Within revPBE, GeS (P63mc) (remark: doubtful: it includes the strain energy of another functional's geometry) is found to have an energy difference ΔE with respect to the Cmcm phase of 79.76 meV/atom.
CsCl-type TlI (Pm-3m) was studied in PET-OMAD-S (machine-learned potential) (remark: doubtful: it includes the strain energy of another functional's geometry), where its energy difference ΔE with respect to the Cmcm phase equals 14.99 meV/atom.
Within TPSS, Ag2S (Cmcm) (started as P21/c) (remark: doubtful: it includes the strain energy of another functional's geometry) is found to have an energy difference ΔE with respect to the Cmcm phase of 0.26 meV/atom.
Within r2SCAN, tetragonal HfSrO3 is found to have an energy difference ΔE with respect to the Cmcm phase of 0.93 meV/atom.